Simulation summary

formula	symmetry	system	theory	computed band gap [eV]
Co10NbW	P312, #149	under 4.5 GPa	optPBE-vdW	0.00
Bi4SSeTe4	C2/m, #12	ordered, space group C2/m, 67% unlike pairs	HSE06+D3	0.97
LaMg2NbO6	C2/m, #12	-	GW (G0W0@r2SCAN)	4.53
Al2Co3PtRh2	Pmmm, #47	-	DFT (r2SCAN)	0.00
Sc7Ni2Te2	Imm2	+3% uniaxial strain along [100], other dimensions held	r2SCAN+rVV10	0.00
half-Heusler TiPtGe	F-43m	+3.6% shear strain between [001] and [110]	DD-r2SCANH	1.27
In2Ru	P4/mmm	-	DFT-PBEsol	0.00
C2HfNb3P2	P3m1, #156	-	hybrid DFT (HSE06)	0.00